Computed values

ωB97X-D3(BJ) gives gaseous SbEtCl2⁺ (doublet, cation of: dichloro(ethyl)antimony) a Hirshfeld charge q(Sb) of 0.71 e, a Hirshfeld charge of the ethyl ligand of 0.29 e, a Hirshfeld charge per Cl atom of 0.00 e, a net Hirshfeld spin population at the Sb site of 0.46, a Hirshfeld spin population of the C2H5 ligand of 0.35 and an unpaired spin population on each chlorine from Hirshfeld analysis of 0.09. ωB97X-D3(BJ) gives gaseous SbOF3⁻ (doublet, anion of: trifluorooxoantimony) a Hirshfeld charge q(Sb) of 0.52 e, a Hirshfeld charge q(O) of -0.52 e, a least positive Hirshfeld partial charge among the fluorine atoms of -0.35 e, a maximum Hirshfeld partial charge among the F atoms of -0.30 e, a net Hirshfeld spin population at the Sb site of 0.42 and a net Hirshfeld spin population at the O site of 0.29. ωB97X-D3(BJ) gives gaseous SbCl2Br⁻ (doublet, anion of: bromodichloroantimony) a Hirshfeld charge q(Sb) of 0.20 e, a least positive Hirshfeld partial charge among the chlorine atoms of -0.45 e, a maximum Hirshfeld partial charge among the Cl atoms of -0.27 e, a Hirshfeld charge q(Br) of -0.49 e, a net Hirshfeld spin population at the Sb site of 0.82 and a lowest Hirshfeld spin population on a single Cl atom of 0.05. ωB97X-D3(BJ) gives gaseous SbCl3(NH3)⁻ (doublet, in loosely held pieces, anion of: amminetrichloroantimony) a Hirshfeld charge q(Sb) of 0.22 e, a least positive Hirshfeld partial charge among the chlorine atoms of -0.45 e, a maximum Hirshfeld partial charge among the Cl atoms of -0.25 e, a net Hirshfeld spin population at the Sb site of 0.81, a lowest Hirshfeld spin population on a single Cl atom of 0.05 and a maximum Hirshfeld spin population on a single Cl atom of 0.06. ωB97X-D3(BJ) predicts that gaseous SbO2Br⁻ (doublet, anion of: bromodioxoantimony) has a Hirshfeld charge q(Sb) of 0.38 e, a Hirshfeld charge per O atom of -0.51 e, a Hirshfeld charge q(Br) of -0.35 e, a net Hirshfeld spin population at the Sb site of 0.30, an unpaired spin population on each oxygen from Hirshfeld analysis of 0.30 and a net Hirshfeld spin population at the Br site of 0.09. ωB97X-D3(BJ) predicts that gaseous Sb(vinyl)2 (name: divinylantimony) has a Hirshfeld charge q(Sb) of 0.24 e, a Hirshfeld charge on each vinyl ligand of -0.12 e, a net Hirshfeld spin population at the Sb site of 0.77 and a Hirshfeld spin population on each vinyl ligand of 0.12. ωB97X-D3(BJ) predicts that gaseous SbFCl2⁺ (doublet, cation of: dichlorofluoroantimony) has a Hirshfeld charge q(Sb) of 0.91 e, a Hirshfeld charge q(F) of -0.14 e, a Hirshfeld charge per Cl atom of 0.11 e, a net Hirshfeld spin population at the Sb site of 0.47, a net Hirshfeld spin population at the F site of 0.09 and an unpaired spin population on each chlorine from Hirshfeld analysis of 0.22. ωB97X-D3(BJ) predicts that gaseous SbPhCl2 (name: dichloro(phenyl)antimony) has a Hirshfeld charge q(Sb) of 0.43 e, a Hirshfeld charge on the phenyl ligand of -0.05 e and a Hirshfeld charge per Cl atom of -0.19 e. ωB97X-D3(BJ) gives gaseous SbHF2⁻ (doublet, anion of: difluorohydridoantimony) a Hirshfeld charge q(Sb) of 0.00 e, a Hirshfeld charge q(H) of -0.10 e, a Hirshfeld charge per F atom of -0.45 e, a net Hirshfeld spin population at the Sb site of 0.88, a net Hirshfeld spin population at the H site of 0.02 and an unpaired spin population on each fluorine from Hirshfeld analysis of 0.05. ωB97X-D3(BJ) gives gaseous SbH2⁺ (singlet, cation of: antimony dihydride) a Hirshfeld charge q(Sb) of 0.95 e and a Hirshfeld charge per H atom of 0.02 e.